First-principles data

Calculations on Sr3Ag2Mg2P4 in P-3m1 (+1% biaxial strain in the (10-10) plane) with PBEsol yield an energy difference ΔE with respect to the unstrained lattice of 1.671 meV atom⁻¹ and an average in-plane stress (tensile positive) of 1.163 GPa. With optB88-vdW, we obtain for PtPdSe4 in P21/c ((001) plane strained biaxially by +1.5%) an energy difference ΔE with respect to the unstrained lattice of 3.809 meV atom⁻¹ and an average in-plane stress (tensile positive) of 1.375 GPa. With PET-OMat-S (machine-learned potential), we obtain for LiScC in F-43m (under uniaxial strain of -2% in the [111] direction) an energy difference ΔE with respect to the unstrained lattice of 1.923 meV atom⁻¹ and a uniaxial stress (+ tensile, − compressive) of -2.432 GPa. Calculations on Ga3AlN4 in P-43m (-0.8% uniaxial strain along [001]) with PBEsol yield an energy difference ΔE with respect to the unstrained lattice of 0.427 meV atom⁻¹ and a uniaxial stress (+ tensile, − compressive) of -1.309 GPa. With PBEsol, we obtain for In5AlAs3Bi3 in P3m1 (-3% [11-20] uniaxial strain, lateral dimensions fixed) an energy difference ΔE with respect to the unstrained lattice of 6.610 meV atom⁻¹ and a uniaxial stress (+ tensile, − compressive) of -2.106 GPa. With r²SCAN, we obtain for SnSi2 in P3m1 ((0001) plane strained biaxially by +1.2%) an energy difference ΔE with respect to the unstrained lattice of 3.563 meV atom⁻¹ and an average in-plane stress (tensile positive) of 1.895 GPa. Calculations on Ba2SrPbPt2O6 in Cm (+1.6% equibiaxial strain in (010), other strain components zero) with SevenNet-l3i5 (machine-learned potential) yield an energy difference ΔE with respect to the unstrained lattice of 10.16 meV atom⁻¹ and an average in-plane stress (tensile positive) of 2.083 GPa. With optB86b-vdW, we obtain for KGeO6I in P312 (under uniaxial strain of -1.2% in the [1-100] direction) an energy difference ΔE with respect to the unstrained lattice of 0.979 meV atom⁻¹ and a uniaxial stress (+ tensile, − compressive) of -1.642 GPa.